{"formula": "the gas-phase dissociative electron attachment e⁻ + Au(PMe3) → Au⁻ + PMe3", "xc": "ωB97M-V//ωB97X-D3(BJ)", "remark": "not checked against measurements", "thermochemical threshold at 0 K [eV]": -0.65}
{"formula": "O at the Σ7 (321)[-111] symmetric tilt grain boundary in fcc Rh", "case": "one solute atom per 0.81 nm²", "xc": "r²SCAN", "remark": "only its sign was checked against measurements; the host has moments that may be an artifact", "free-surface minus interface segregation energy per solute atom (Rice-Wang, negative = embrittling), with the solute at its as-cleaved surface site [eV]": -2.20, "Δ(2γ_int), solute left at its as-cleaved site [J/m^2]": -0.43}
{"formula": "amorphous Ga2O3", "case": "O atom (bonded to 3 Ga; 2.82 Å from the defect) at interstitial H (charge +1; as a hydroxyl; nearest metals Ga at 2.4 Å, Ga at 2.5 Å, Ga at 2.5 Å, Ga at 2.7 Å and Ga at 2.8 Å)", "xc": "HSE06 on r2SCAN geometries", "remark": "such values missed their lab check; a learned potential made the glass", "NQCC C_Q for ¹⁷O [MHz]": 6.91}
{"formula": "grain-boundary Zn in fcc Cu (Σ17 symmetric tilt, (410) plane, [001] axis)", "case": "solute swapped for a Cu atom 1.1 Å from the plane of the boundary, one per 0.79 nm² of boundary area", "xc": "r²SCAN", "remark": "this method missed its lab check", "solute binding energy relative to a substitutional site in bulk Cu, negative if bound [eV]": -0.07}
{"formula": "titanium adatom on a free-standing trigonal-prismatic (2H) MoS2 monolayer", "xc": "HSE06", "remark": "not checked against measurements", "binding energy of the free neutral atom to the sheet (positive if bound) [eV]": 2.32}
{"formula": "non-crystalline In–Ga–Zn oxide with [In]:[Ga]:[Zn] = 5:1:6", "case": "O atom (bonded to 4 Zn at 1.90 to 2.03 Å), quenched, defect-free, sample ID 2", "xc": "r²SCAN", "remark": "such values missed their lab check; a learned potential made the glass", "NQCC C_Q for ¹⁷O [MHz]": -3.56, "EFG asymmetry parameter η": 0.53}
{"formula": "[MoO2(C3H3O4)(OH)(H2O)] in water", "case": "distorted octahedral, singlet, ligand bound by 2 carboxyl O, protonated at carboxyl O; ligand, in any protonation state: malonate", "xc": "B3LYP-D4/C-PCM with no outer waters", "d_min(Mo–O_carboxyl) [angstrom]": 2.141, "longest bonded Mo–O(carboxy) distance [angstrom]": 2.314, "d(Mo–O_oxo) [angstrom]": 1.697, "d(Mo–OH) [angstrom]": 1.885, "Mo–OH₂ distance [angstrom]": 2.371}
{"formula": "Ru substitutional at the Mo site of freestanding single-layer 2H-MoTe2", "xc": "r2SCAN+rVV10 + spin-orbit coupling", "remark": "such values missed their lab check", "E(0/-) - E_VBM [eV]": 0.97, "E_CBM - E(0/-) [eV]": 0.07, "vacuum-referenced (0/-1) charge transition level [eV]": -3.98}
{"formula": "the gas-phase reaction MgCp(SH) → MgCp + SH", "xc": "ωB97M(2)//PBE0-D3(BJ)", "remark": "not checked against measurements", "reaction enthalpy for bond cleavage at 298 K [kJ mol⁻¹]": 346.3}
{"formula": "vacuum-separated Hf0.5Zr0.5O2 (110) slab containing 8 cation planes and constructed from the non-centrosymmetric orthorhombic structure (space group Pca2_1)", "case": "alternating hafnium and zirconium planes, polar along c, 2 by 1 cell, both faces bare", "xc": "r2SCAN+rVV10", "remark": "not checked against measurements", "surface stress f along the 10.12 Å cell axis (f > 0 for tension) [N/m]": -2.60, "τ⊥ (surface stress normal to the 10.12 Å cell edge, tension positive) [N/m]": 0.74, "magnitude of the surface shear stress along the 10.12 Å cell edge [N/m]": 0.02}
{"formula": "gas-phase reaction TaEtF4 → TaEtF3 + F", "xc": "r2SCAN-D4//PBE0-D3(BJ)", "reaction enthalpy for bond cleavage at 298 K [kJ mol⁻¹]": 597.9}
{"formula": "gas-phase ion-pair formation e⁻ + ZrCp(OH) → Zr(OH)⁺ + Cp⁻ + e⁻", "xc": "CCSD(T)//ωB97X-D3(BJ)", "remark": "not checked against measurements", "thermochemical threshold at 0 K [eV]": 9.08}
{"formula": "free-standing (001) slab of nonpolar orthorhombic (Pbcn) HfO2 with 6 cation layers", "case": "indexing cell 4.9 Å × 5.7 Å × 5.2 Å, H2O uptake of 1 per 28 Å² per side", "xc": "r2SCAN+rVV10", "remark": "the same calculation in HSE06 missed its lab check; sensitive to the arrangement of H; the k-mesh can miss a band edge", "bulk-referenced ionization potential (average of the two surfaces) [eV]": 6.75}
{"formula": "cubic RhAl", "sg": "Pm-3m, No. 221", "case": "brittle cleavage parallel to the (100) crystallographic plane, split across an interplanar gap of 1.49 Å, exposing aluminum on one face and rhodium on the opposite face", "xc": "r²SCAN", "remark": "not checked against measurements; r2SCAN probably overstates the clean faces' magnetism", "relaxed work of separation W_sep in the 1×1 surface cell (both surfaces combined) [J/m^2]": 5.98, "rigid decohesion energy (sum over both surfaces, no relaxation) [J/m^2]": 6.34, "ideal cleavage strength (rigid separation) [GPa]": 34.3, "critical opening δc at peak cohesive stress [angstrom]": 0.66, "rigid decohesion energy per bond crossing the cleavage plane [eV]": 0.58}
{"formula": "β-Si3N4(0001) slab terminated by 6.0 NH2 and 6.0 NH per square nanometer of surface", "case": "surface N atom (bonded to H and Si, and to Hf of the adsorbate; donating an H bond to N; 0.1 Å above the adsorbate-free surface's top heavy atom) beside the adsorbed product of the step N-H* + HfCp(NMe2)3 → N-Hf(C5H5)(NMe2)2* + HNMe2, at a coverage of 0.67/nm²", "xc": "PBEsol ΔSCF on r2SCAN+rVV10 geometries", "remark": "its lab check passed, but had no case like this; the product may have lower forms", "N 1s XPS binding energy referred to the vacuum level of the surface before adsorption and calibrated to a single measured peak [eV]": 400.71, "N 1s binding energy shift relative to the substrate peak [eV]": 0.16}
{"formula": "tetragonal LuCuSb2", "sg": "P4/nmm, No. 129", "case": "cell and coordinates from the r²SCAN meta-GGA", "xc": "r2SCAN + spin-orbit coupling + Boltzmann transport with a constant mean free path", "remark": "not checked against measurements", "transverse orbital magnetoresistance Δρ/ρ at Bλ = 100 T nm (averaged over three axes) [%]": 2.2, "transverse orbital magnetoresistance Δρ/ρ at Bλ = 1000 T nm (averaged over three axes) [%]": 56, "ordinary (orbital) longitudinal magnetoresistance averaged over three axes at a field–mean-free-path product of 100 T nm [%]": 1.3, "ordinary (orbital) longitudinal magnetoresistance averaged over three axes at a field–mean-free-path product of 1000 T nm [%]": 28}